Calculated properties

Task: estimate the rev-vdW-DF2 result for Ta2NbW5 [P-4m2].
Answer: volume 16.5 Å³ per atom

Task: estimate the HSEsol result for HfZrRu2Sb2 [P-4m2] (under uniaxial strain of -1.2% in the [110] direction).
Answer: electronic density of states near the Fermi level (within about 0.2 eV) 1.000 states/eV per atom, total energy per atom referenced to zero strain 1.490 meV per atom and applied uniaxial stress (σ > 0 for tension) -2.051 GPa